First-principles data

[LAK on r²SCAN geometries] a-InGaZnO4 cooled at a rate of 3 × 10¹² K/s, O atom (bonded to 1 In, 1 Ga and 2 Zn at 1.84 to 2.36 Å), defect-free, quenched sample 4 (remark: such values missed their lab check; a learned potential made the glass): oxygen-17 quadrupolar coupling C_Q = -3.67 MHz